Q: What does ωB97M-V/SMD//B3LYP-D4 give for aqueous Si-O scission with HF as the etching species (SiF3-OSi(OH)3 cluster for SiO2) (associative attack at 1 molar etchant, with 3 more water molecules included explicitly) (remark: this method missed its lab check)?
A: The Gibbs free energy of activation ΔG‡ at 25 °C for the greatest climb from the reactants or any previously reached minimum is 27.2 kJ mol⁻¹ and the log10 of the Eyring rate constant per bond (s⁻¹) at 25 °C and 1 M etchant is 8.0.

Task: estimate the r2SCAN+rVV10//rev-vdW-DF2 result for the dissociation of adsorbed CH2CCHC(CH2)OH into adsorbed CH2CCHC(CH2)O and H on Mo(111) (remark: not checked against measurements).
Answer: surface reaction energy ΔE, each adsorbate in its own cell -1.38 eV

Task: estimate the ωB97M-V/C-PCM//B3LYP-D4 with no outer waters and a literature proton hydration energy result for the dissociation of aqueous [Cu(HSO4)(H2O)3] into H⁺ and [Cu(SO4)(H2O)3]⁻ (ligand, in any protonation state: sulfate) (remark: the same calculation in ωB97M-V/SMD missed its lab check).
Answer: acid dissociation exponent at 25 °C 0.2

Task: estimate the r2SCAN result for an O atom (bonded to 2 In and 1 Ga; 3.80 Å from the defect) at an O vacancy holding one H (charge -1; as H on metal; the missing O was bonded to 1 In, 2 Ga and 1 Zn; nearest metals Ga at 1.8 Å, In at 2.0 Å, In at 2.2 Å, Zn at 2.5 Å and In at 3.2 Å) in amorphous In-Ga-Zn oxide (In:Ga:Zn = 1:2:1) (remark: not checked against measurements; a learned potential made the glass; the structure isn't a minimum in HSE06; metals trap two of the electrons, and in HSE06 such forms are almost never as stable as charge +1; without the cell's charged background, about 0.2 eV higher per unit of positive charge; with the core hole its sign may differ).
Answer: initial-state chemical shift of the O 1s binding energy from its mean in the defect-free film -0.34 eV and O 1s binding energy shift in the initial-state approximation, relative to the same atom without the defect -0.05 eV

Q: What does HSE06 + Boltzmann transport with a constant mean free path give for LuPd2Si (Pnma) (r2SCAN structure, axes c < b < a) (remark: the same calculation in r2SCAN missed its lab check; so anisotropic that a polycrystal's value can lie far from the mean)?
A: The apparent carrier conc. n_Hall at 295 K (from magnitude of avg. R_H) is 1.24 ×10²² cm⁻³ and the ratio of Hall mobility to mean free path (in nm) at 295 K is 1.65 cm² V⁻¹ s⁻¹.

Q: What does ωB97M-V/C-PCM//B3LYP-D4 give for the aqueous reaction Si(NH2)2(OSiH3)(NHSiH3) + H2O → SiH3(NH2) + Si(OH)(NH2)2(OSiH3) (undissociated molecules at 1 mol/L in pure water, no explicit solvent) (remark: checked against only a few measurements)?
A: The Gibbs free energy change for the reaction at 25 °C is -39.9 kJ mol⁻¹.

Task: estimate the rev-vdW-DF2//r2SCAN+rVV10 result for the reaction O-H* + Hf(NEt2)4 → O-Hf(NEt2)3* + HNEt2 (first ligand exchange) on hydroxylated monoclinic HfO2(-111), with 2.3 terminal OH and 2.3 bridging OH per nm² (1.31 nm² cell) (remark: not checked against measurements).
Answer: adsorption energy prior to reaction, negative for binding -1.61 eV, E(separated products) − E(separated reactants) -2.10 eV, reaction energy at the most stable site found, from separated reactants to separated products -2.39 eV and reaction energy to the adsorbed product state, referenced to the separated reactants, before desorption -1.85 eV

Task: estimate the rev-vdW-DF2 result for orthorhombic Al3Zr2 (Fdd2, #43).
Answer: atomic volume 19 Å³/atom

Task: estimate the LAK result for orthorhombic Ga3Rh (Cmcm, #63) (r2SCAN-optimized geometry with lattice parameters a < c < b).
Answer: Sharvin conductance per unit area through the (111) plane 0.412 ×10¹⁵ S/m²

Q: What does scalar-relativistic r2SCAN give for the vanadium–gold neutral-atom pair in isolation (interaction energy as a fraction of the bare internuclear repulsion, lowest state identified) (remark: not checked against measurements; r2SCAN's free V atom has a configuration that isn't the lowest in CCSD(T))?
A: The Coulomb screening factor for atoms 1 Å apart is 0.00594, the Coulomb screening factor for atoms 1.1 Å apart is 0.00408, the Coulomb screening factor for atoms 1.2 Å apart is 0.00280, the Coulomb screening factor for atoms 1.3 Å apart is 0.00192, the Coulomb screening factor for atoms 1.4 Å apart is 0.00130 and the Coulomb screening factor for atoms 1.5 Å apart is 0.000855.

Task: estimate the r2SCAN on r2SCAN+rVV10 geometries result for a C atom (bonded to 3 H and N; one of 8 alike) of intact adsorbed Zr(NMe2)4 on amorphous SiO2 with 4.1 OH per nm² (coverage 0.69 per nm²) (remark: one small patch, and a learned potential made the glass; the surface is metastable, as it has a lower form; at best metastable, as a reacted form is lower).
Answer: C Bader charge (ground state) 0.35 e, Bader charge on core-ionised C, counting the hole's positive charge -0.79 e, Bader electron gain ΔN of the adsorbate in response to core ionization (overestimates the transferred charge) 0.10 and highest minus lowest initial-state C 1s core-level shift (CLS) among like atoms 0.48 eV

Task: estimate the transition-state theory on r2SCAN+rVV10 result for the reaction O-H* + Hf(NMe2)4 → O-Hf(NMe2)3* + HNMe2 (Hf(NMe2)4 = tetrakis(dimethylamido)hafnium) at a full inhibitor layer of (dimethylamino)trimethylsilane (bound by SiMe3(NMe2) + H* → SiC3H9* + C2H7N; 2.7 per nm²), less one molecule per cell, on amorphous MoO3 with 4.1 OH per nm² (a model of molybdenum's native oxide) (1.46 nm² cell, gas at 10 Pa) (remark: not checked against measurements; from a constrained structure, not a true saddle; one patch of a glass that a learned potential made; the true top may be higher; with estimated vibrations).
Answer: log10(r_net / s⁻¹) per site at 150 °C, competing reactions neglected 4.1, log10(r_net / s⁻¹) per site at 250 °C, competing reactions neglected 3.9 and log10(r_net / s⁻¹) per site at 350 °C, competing reactions neglected 3.0

Q: What does r2SCAN + Boltzmann transport with a constant mean free path give for trigonal Al2YGe2 (P-3m1, #164) (structure optimized with r2SCAN) (remark: this method missed its lab check; so anisotropic that a polycrystal's value can lie far from the mean)?
A: The apparent carrier conc. n_Hall at 295 K (from magnitude of avg. R_H) is 1.16 ×10²² cm⁻³ and the ratio of Hall mobility to mean free path (in nm) at 295 K is 2.98 cm² V⁻¹ s⁻¹.

Q: What does r2SCAN on HSE06 geometries give for the complex formed by an O interstitial defect and Al on a lattice site in diamond cubic Si (charge 0, spin 1/2, about Cs symmetry, nucleus: Si with 4 Si at 2.31 to 2.36 Å, 2.31 Å from the atom with the most spin) (remark: this charge is never the stable one; probably depends on the cell's size; sensitive to the k-mesh; rough, as it's sensitive to the k-mesh; the isotropic part lacks core polarization)?
A: The Si-29 contact hyperfine constant is -5.11 MHz and the A_dip(²⁹Si) (A∥ = A_iso + 2A_dip) is -4.01 MHz.

Task: estimate the HSE06 on r2SCAN geometries result for a Zn atom (neighbours O at 1.95, 1.96, 2.00 and 2.14 Å; H at 1.67 Å; nearest metal Zn at 2.82 Å; 1.67 Å from the defect) at interstitial H (charge 0; as H on metal; nearest metals Zn at 1.7 Å, In at 2.2 Å, Zn at 2.4 Å, Zn at 2.6 Å and Zn at 3.2 Å) in a-In–Ga–Zn–O with cation ratio In:Ga:Zn = 1:1:2 (remark: a learned potential made the glass; the structure isn't a minimum in HSE06; this form is never the stable one in HSE06).
Answer: integrated s spin density within the atom's PAW sphere -0.010 electrons, p-projected spin density integrated over the atomic PAW sphere 0.005 electrons and d-orbital spin population in the atom's PAW sphere 0.091 electrons

Task: estimate the HSE06 result for self-trapped holes (a peroxide at charge +2) in amorphous InGaZnO4 of low density (4.75 g/cm³) (on atoms within a few Å of an O site at the top of the valence band, originally bonded to Zn at 1.91 Å, Zn at 1.98 Å, In at 2.06 Å) (remark: a learned potential made the glass; not checked against measurements, and a related check on crystals missed; a single hole may be bound too weakly; one site in one model).
Answer: effective electron–electron correlation energy U 0.19 eV

Task: estimate the ωB97M-V//PBE0-D3(BJ) result for the gas-phase reaction Nb(OEt)5 → Nb(OH)(OEt)4 + C2H4 (remark: not checked against measurements).
Answer: heat of reaction at 298 K (ΔH, negative if exothermic) 61.7 kJ mol⁻¹, ΔG_r at 298 K and 1 bar 12 kJ mol⁻¹, ΔG_r at 500 K and 1 bar -23 kJ mol⁻¹ and ΔG_r at 700 K and 1 bar -59 kJ mol⁻¹

Task: estimate the PBEsol result for hydrogen at the coincidence-lattice interface between Mo(110) and the N-terminated (000-1) face of wurtzite-structure AlN (one solute per 0.84 nm² of interface, lattice-matched at 6:5 surface cells with a 19.5° twist, mismatch strain of 1.4% and -0.6% taken up by AlN) (remark: the same calculation in r2SCAN missed its lab check; an idealized interface, with no sites tried inside the AlN).
Answer: effect of solute on work of separation, per solute atom, Rice-Wang (positive = cohesion-enhancing, negative = embrittling), Mo-side fracture surface carrying the solute -0.80 eV

Task: estimate the PBEsol result for the asymmetric Σ3 (771)/(113) tilt boundary about [1-10] in rock-salt-structured MgO (remark: not checked against measurements).
Answer: interfacial work of separation 2.58 J m⁻²

Task: estimate the PBEsol result for Ti on Hf's site in a stack of monoclinic HfO2(010) between TiN(001) electrodes with 7.5 more O per nm² (2.9 Å from the electrode's outer plane at interface 1, at a site bonded to 7 O, 9.4×10¹³ per cm²) (remark: one site in one model; not checked against measurements).
Answer: formation energy at the electrode's Fermi level (against hcp Ti and hcp Hf) 1.19 eV

Task: estimate the r2SCAN result for interstitial H in amorphous In-Ga-Zn oxide (In:Ga:Zn = 3:1:2) (mean over samples) (remark: a learned potential made the glass; the activation energy is too high, to judge by measurements).
Answer: E_m (long-range, from the deepest site), q = +1 1.28 eV

Q: What does RPBE give for Co on the Al site in cubic AlMo3 (Pm-3n, #223) (remark: not checked against measurements)?
A: The relative formation energy of Co (most stable site = 0) under extreme Mo-rich conditions, at which a native defect forms at no energy cost is 0.00 eV, the relative formation energy of Co (most stable site = 0) under extreme Al-rich conditions, at which a native defect forms at no energy cost is 1.22 eV and the formation energy above that of the most favorable Co site, for chemical potentials at the middle of their allowed range is 0.00 eV.

Q: What does LDA give for wurtzite-type GaN with zinc substituted on 16.7% and niobium on 8.33% of the cation sites (relaxed lattice parameters and positions (zero stress), one Ga36Zn8Nb4N48 SQS, no configurational averaging) (remark: not checked against measurements)?
A: The lattice constant a is 3.187 Å and the lattice parameter c is 5.164 Å.

Q: What does r2SCAN+rVV10//rev-vdW-DF2 give for CH3NH* → CH3N* + H* on N/Ti-terminated TiN(100) (remark: not checked against measurements)?
A: The surface reaction energy ΔE, each adsorbate in its own cell is 0.90 eV.

Q: What does DD-RSH-CAM give for a Mg interstitial defect in bixbyite Sc2O3 (remark: a lower state may be missing; the carriers may be the host's own; a further charge may be stable; this method missed its lab check)?
A: The highest thermodynamically stable charge state is 2 e and the lowest value of q among the stable charge states is 0.00 e.

Task: estimate the rev-vdW-DF2 result for the Al_Si defect in the topmost plane of the Si-terminated (10-12) surface of NbSi2 (remark: this method missed its lab check on pure metals).
Answer: ΔE_sub (Al from Al(s), Si to Si(s)) 0.56 eV and solute segregation energy (zero at the corresponding site 4.1 Å deep, negative where this site is more stable) 0.21 eV

Q: What does CCSD(T)//PBE0-D3(BJ) give for the gas-phase reaction WO(OEt)4 → WO(OEt)3 + OEt (remark: not checked against measurements)?
A: The bond strength as the dissociation enthalpy at T = 298 K is 376.8 kJ mol⁻¹.

Q: What does ωB97X-D3(BJ) give for the gas-phase reaction Al(CH3CH(CH3)O)(CH3)2 + SiH(NH2)3 → AlH(CH3CH(CH3)O)(CH3) + Si(CH3)(NH2)3 (second reactant: a molecular model of a hydride on nitride; surface modeled: silicon nitride)?
A: The length of the reacting Al–C bond in the first reactant is 1.95 Å, the first-reactant Mayer bond order for the Al–C bond that undergoes reaction is 1.08, the Hirshfeld charge of Al in the first reactant is 0.61 e, the bond distance d(Si–H) (reactant 2, reacting bond) is 1.49 Å, the Mayer bond order of the reacting Si-H bond in the second reactant is 0.95 and the Si Hirshfeld charge (reactant 2) is 0.42 e.

Q: What does r2SCAN give for N on O's site in amorphous In-Ga-Zn oxide (In:Ga:Zn = 2:1:2) (at an O site originally bonded to Zn at 2.03 Å, Zn at 2.08 Å, In at 2.11 Å, In at 2.25 Å) (remark: a learned potential made the glass; not checked against measurements, and a related check on crystals missed; the RPA puts such levels lower in energy; one site in one model; in a larger cell the conduction band may take its electrons)?
A: The transition level (+1/-1) below E_c is 0.46 eV.

Q: What does HSE06 give for wurtzite Zn0.67Mg0.33O doped with 8.33% Be on the cation sites (relaxed lattice parameters and positions (zero stress), one Zn28Mg16Be4O48 SQS, no configurational averaging) (remark: not checked against measurements)?
A: The squared thickness-mode coupling factor k_t² is 10.8 %.

Q: What does HISS + transition-state theory with r2SCAN prefactors give for interstitial H in amorphous In-Zn oxide (In:Zn = 1:5) (150-atom sample no. 6) (remark: a learned potential made the glass; the activation energy is too high, to judge by measurements)?
A: The activation energy of the defect's diffusivity at charge +1, 100 to 400 °C is 0.91 eV and the log10 of the diffusion prefactor in cm²/s (charge +1, 100 to 400 °C) is -2.2.

Task: estimate the r2SCAN with HSE06 band edges result for an Ar interstitial defect in wurtzite AlN (P63mc, #186) (optimal growth conditions for doping, Ar at 0 eV on a chemical-potential scale where the pure element is 0) (remark: a lower state may be missing; not converged with the cell's size; not checked against measurements).
Answer: formation energy at the VBM for charge state +1 8.67 eV, formation energy at the VBM for charge state 0 10.53 eV and defect formation energy with E_F halfway between the VBM and CBM 10.53 eV